{"compound": "Ca₄MnN₄", "space_group": "P1̄", "method": "r2SCAN", "elastic modulus c44 [GPa]": 45.9, "elastic modulus c55 [GPa]": 41.3, "elastic modulus c66 [GPa]": 52.3, "elastic modulus c14 [GPa]": -5.2, "elastic modulus c15 [GPa]": 5.4, "elastic modulus c16 [GPa]": -14.7}
{"compound": "MgTa₂Ir₂", "space_group": "P4/mbm", "method": "r2SCAN", "interband contribution to ε2 at 3 eV": 17, "interband contribution to ε2 at 5 eV": 14}
{"compound": "RbK₂AlSb₂", "space_group": "Ibam", "method": "r2SCAN+rVV10", "electron effective mass [m₀]": 0.21}
{"compound": "spinel CdAl₂S₄", "method": "r2SCAN", "bulk modulus [GPa]": 88, "experiment": "CdAl2S4 (defect chalcopyrite, I-4): bulk modulus 44.6 GPa (second-order Birch-Murnaghan fit, high-pressure X-ray diffraction)"}
{"compound": "K₂NaAgF₆", "space_group": "Fm3̄m", "method": "r2SCAN", "V/N [Å³/atom]": 15.3}
{"compound": "Mg3Au2", "space_group": "I4/mmm", "method": "r2SCAN", "minimum Mg–Au interatomic distance [Å]": 2.77}
{"compound": "YMn9Si4", "space_group": "I4/mcm", "method": "r2SCAN", "Y 4d orbital occupancy per atom": 2.1, "DOS-weighted average of E − EF over occupied Y 4d states [eV]": -2.48, "Mn 3d orbital occupancy per atom": 5.8, "DOS-weighted average of E − EF over occupied Mn 3d states [eV]": -2.66, "Si 3p orbital occupancy per atom": 3.3, "DOS-weighted average of E − EF over occupied Si 3p states [eV]": -3.92}
{"compound": "LaRh₂In₄", "space_group": "Pnma", "method": "r2SCAN", "calculated E_gap [eV]": 0.00}
{"compound": "HfCuSn", "space_group": "P6₃mc", "method": "r2SCAN", "elastic modulus c11 [GPa]": 213, "elastic modulus c12 [GPa]": 90.5, "elastic modulus c13 [GPa]": 71.0, "elastic modulus c33 [GPa]": 160, "elastic modulus c44 [GPa]": 77.5}
{"compound": "C₅H₄O₂", "space_group": "Pna2₁", "method": "r2SCAN+rVV10", "C 2p orbital occupancy per atom": 2.7, "occupied C 2p band center relative to the valence band maximum [eV]": -5.07, "H 1s orbital occupancy per atom": 0.7, "occupied H 1s band center relative to the valence band maximum [eV]": -5.91, "O 2p orbital occupancy per atom": 4.5, "occupied O 2p band center relative to the valence band maximum [eV]": -4.02}
{"compound": "Au₇Ga₃Sn", "space_group": "C2/m", "method": "r2SCAN", "V/N [Å³/atom]": 19.3}
{"compound": "SrAu₂Ga₅", "space_group": "Immm", "method": "r2SCAN", "Au 5d orbital occupancy per atom": 9.5, "DOS-weighted average of E − EF over occupied Au 5d states [eV]": -5.58, "Ga 4s orbital occupancy per atom": 1.2, "DOS-weighted average of E − EF over occupied Ga 4s states [eV]": -6.31, "Ga 4p orbital occupancy per atom": 2.2, "DOS-weighted average of E − EF over occupied Ga 4p states [eV]": -3.90}
{"compound": "Y₄HfIn₅", "space_group": "P4/mmm", "method": "r2SCAN", "formation energy [eV/atom]": -0.49}
{"compound": "ordered Hf₁.₅Zr₀.₅Au", "space_group": "P4mm", "method": "r2SCAN", "elastic modulus c11 [GPa]": 219, "elastic modulus c12 [GPa]": 80.2, "elastic modulus c13 [GPa]": 115, "elastic modulus c33 [GPa]": 183, "elastic modulus c44 [GPa]": 81.3, "elastic modulus c66 [GPa]": 50.4}
{"compound": "Nb4AlC2As", "space_group": "P-6m2", "method": "r2SCAN", "formation energy [eV/atom]": -0.65}
{"compound": "Lu4B3C4", "space_group": "P-1", "method": "r2SCAN", "product of resistivity and electron mean free path along the least favourable axis [×10⁻¹⁶ Ω m²]": 64.0}